First-principles data

With r²SCAN on r²SCAN+rVV10 geometries, we obtain for an F atom (bonded to Si of the surface; one of 2 alike) of reacted XeF2 (split into Xe (with no bond to the surface) and 2 × F (on Si)) on NH2- and H-passivated Si(100)-2×1 (one of each per dimer, NH2 lining one side of the row and H the other) (adsorbate coverage of 0.85 per nm²) (remark: other products may be lower) a Bader charge of F (ground state) of -0.86 e, a Bader charge of F (with the core hole, counting its charge) of -0.05 e and an adsorbate's gain of Bader electrons with the core hole (which overstates the charge transfer) of 0.20.

Calculations on an F atom (bonded to W; accepting 2 H bonds from O) of intact adsorbed WF6 on (0001)-oriented β-Si3N4 with surface concentrations of 6.0 × 10¹⁴ OH/cm² and 6.0 × 10¹⁴ NH/cm² (adsorbate coverage of 0.67 per nm²) with r²SCAN on r²SCAN+rVV10 geometries (remark: the surface is metastable, as it has a lower form; a bond of the surface opens) yield a Bader charge of F (ground state) of -0.72 e, a Bader charge of F (with the core hole, counting its charge) of -0.01 e and an adsorbate's gain of Bader electrons with the core hole (which overstates the charge transfer) of 0.16.

With r²SCAN on r²SCAN+rVV10 geometries, we obtain for an F atom (bonded to Mo, and to Zn of the surface; one of 2 alike) of intact adsorbed MoF6 on fluorinated ZnO(10-10) surface of wurtzite, 11.9 F per nm² (adsorbate coverage of 0.75 per nm²) (remark: the surface is metastable, as it has a lower form; partly dissociated, with a bond stretched by over 18%; at best metastable, as a reacted form is lower; a bond of the surface opens) a Bader charge of F (ground state) of -0.69 e, a Bader charge of F (with the core hole, counting its charge) of -0.02 e, an adsorbate's gain of Bader electrons with the core hole (which overstates the charge transfer) of 0.23 and a range of the initial-state F 1s shifts over the like atoms (highest less lowest) of 0.18 eV.

Calculations on F trapped at a vacancy of Hf in HfB2 (space group P6/mmm) (F next to 6 B and 2 Hf) with r2SCAN yield a Bader charge of F of -0.76 e and a Bader volume of F of 9.1 Å³.

Calculations on an F atom (in F4W; bonded to W; accepting an H bond from O; one of 2 alike) of the adsorbed product of the step O-H* + O-WF5* → (O)2WF4* + HF (earlier: WF6 binds at O-H and loses F as HF) on α-cristobalite SiO2 (101) with silanol number αOH = 4.9 nm⁻² (single silanols) (adsorbate coverage of 0.61 per nm²) with r²SCAN on r²SCAN+rVV10 geometries (remark: the product may have lower forms; less sure, as electrons probably drifted into a level that the hole pulls down) yield a Bader charge of F (with the core hole, counting its charge) of 0.04 e and an adsorbate's gain of Bader electrons with the core hole (which overstates the charge transfer) of 0.27.

With r²SCAN on r²SCAN+rVV10 geometries, we obtain for an F atom (in ClF2; bonded to Cl) of reacted ClF3 (split into ClF2 (on Hf and O) and F (on Hf)) on hydroxylated monoclinic HfO2(001) surface (7.6 bridging OH/nm²) (adsorbate coverage of 0.95 per nm²) (remark: other products may be lower; less sure, as electrons probably drifted into a level that the hole pulls down) a Bader charge of F (with the core hole, counting its charge) of 0.10 e and an adsorbate's gain of Bader electrons with the core hole (which overstates the charge transfer) of 0.41.

With r²SCAN on r²SCAN+rVV10 geometries, we obtain for an F atom (bonded to In of the surface; one of 2 alike) of reacted SF6 (split into F3S (with no bond to the surface), 2 × F (on In) and F (on P)) on bare, unpassivated (110) InP (adsorbate coverage of 0.68 per nm²) (remark: other products may be lower) a Bader charge of F (ground state) of -0.71 e, a Bader charge of F (with the core hole, counting its charge) of -0.02 e and an adsorbate's gain of Bader electrons with the core hole (which overstates the charge transfer) of 0.19.

With r²SCAN on r²SCAN+rVV10 geometries, we obtain for an F atom (in C5HF6O2; bonded to C, and to Y of the surface) of reacted hexafluoroacetylacetone (enol) (split into C5HF6O2 (on Y) and H (on O)) on fluorinated bixbyite Y2O3(111) surface (3.1 bridging F/nm²) (adsorbate coverage of 0.52 per nm²) (remark: other products may be lower) a Bader charge of F (ground state) of -0.67 e, a Bader charge of F (with the core hole, counting its charge) of 0.04 e and an adsorbate's gain of Bader electrons with the core hole (which overstates the charge transfer) of 0.10.

With r²SCAN on r²SCAN+rVV10 geometries, we obtain for an F atom (bonded to La of the surface; accepting 3 H bonds from O) of reacted HF (split into F (on La) and H (on O)) on hexagonal La2O3(0001) hydroxylated to 10.0 OH groups/nm² (adsorbate coverage of 0.83 per nm²) (remark: one of several forms of this termination; the surface is metastable, as it has a lower form; other products may be lower; a little less sure, as it converged slowly) a Bader charge of F (with the core hole, counting its charge) of -0.03 e and an adsorbate's gain of Bader electrons with the core hole (which overstates the charge transfer) of 0.20.

With r2SCAN, we obtain for the La–Na complex (La_Ca–Na_Ca) in calcium fluoride (CaF2) (space group Fm-3m) (charge 0, atom: F with 1 La at 2.34 Å, 2 Ca at 2.35 Å and 1 Na at 2.51 Å, 2.3 Å from the defect) a Bader charge of F (ground state) of -0.82 e and a change in the Bader charge of F (from the perfect crystal) of 0.03 e.

Calculations on an F atom (bonded to W; F-W 1.85 Å) of intact adsorbed WF6 on clean monoclinic ZrO2(-111) surface (adsorbate coverage of 0.75 per nm²) with r²SCAN on r²SCAN+rVV10 geometries (remark: at best metastable, as a reacted form is lower; less sure, as electrons probably drifted into a level that the hole pulls down) yield a Bader charge of F (with the core hole, counting its charge) of 0.06 e and an adsorbate's gain of Bader electrons with the core hole (which overstates the charge transfer) of 0.33.